## Al4AsPS3 in P-6m2
PBE results
E<sub>form</sub>: -0.45 eV atom⁻¹

## LaCu2Ge2 in I4/mmm
PBE results
E<sub>form</sub>: -0.56 eV atom⁻¹

## rhombohedral Na<sub>2</sub>Li<sub>2</sub>TaNb<sub>3</sub>O<sub>12</sub> in R3, no. 146
LDA results
remark: doubtful: it includes the strain energy of another functional's geometry
E<sub>form</sub>: -2.97 eV atom⁻¹

## Zn3SSeTe in P3m1, #156
PET-OMAD-S+D3(BJ) (machine-learned potential) results
E<sub>form</sub>: -0.55 eV atom⁻¹

## orthorhombic FeB<sub>4</sub> in Pnnm, no. 58
r²SCAN+rVV10 results
remark: doubtful: it includes the strain energy of another functional's geometry
E<sub>form</sub>: -0.10 eV atom⁻¹

## rhombohedral InAlNSb in R3m, no. 160
PBE results
E<sub>form</sub>: 0.02 eV atom⁻¹

## orthorhombic MnFePdNi<sub>5</sub> in Amm2, no. 38
PW91 results
remark: doubtful: it includes the strain energy of another functional's geometry
E<sub>form</sub>: -0.09 eV atom⁻¹

## monoclinic SnGe<sub>2</sub> in C2/m, no. 12
r2SCAN results
E<sub>form</sub>: 0.04 eV atom⁻¹

## monoclinic Ga<sub>6</sub>Sb<sub>4</sub>AsP in Cm, no. 8
r2SCAN results
E<sub>form</sub>: -0.29 eV atom⁻¹

## calcite CaCO3 in R-3c
LDA results
remark: doubtful: it includes the strain energy of another functional's geometry
E<sub>form</sub>: -2.56 eV atom⁻¹
expt.: formation enthalpy = -1206.9 kJ/mol (limestone (calcite), 298.15 K)

## PbBr2 in R-3m
PET-MAD-S 1.6 (machine-learned potential) results
remark: doubtful: it includes the strain energy of another functional's geometry
E<sub>form</sub>: -1.18 eV atom⁻¹
expt.: PbBr2 (Pnma): formation enthalpy = -277.4 kJ/mol (298 K)

## monoclinic AuNi<sub>3</sub>Sn<sub>4</sub> in P2/m, no. 10
r2SCAN results
remark: doubtful: it includes the strain energy of another functional's geometry
E<sub>form</sub>: -0.21 eV atom⁻¹